Computed values

- CoPt3Ni2Si6 (P4mm): r2SCAN meta-GGA density of states within about 0.4 eV of the Fermi energy 0.223 states/eV per atom
- Ba1 O3 Sc1 (Pm-3m, no. 221), Hf atom occupying a Sc lattice site (Hf_Sc), 1 of 8 replaced: DFT (PBEsol) density of states within about 0.4 eV of the Fermi energy 0.923 states/eV per atom
- Al5 Fe10 Ga1 (C2, no. 5): r2SCAN meta-GGA density of states within about 0.4 eV of the Fermi energy 0.535 states/eV per atom, electron spin polarization in an energy window around EF -49.43 %, largest local magnetic moment (spin contribution) 2.712 μ_B
- Ti5Si3 (pentatitanium trisilicide) (P6_3/mcm, no. 193), W atom occupying a Ti lattice site (W_Ti) (8-fold site), 1 of 20 replaced: r2SCAN-L density of states within about 0.4 eV of the Fermi energy 0.709 states/eV per atom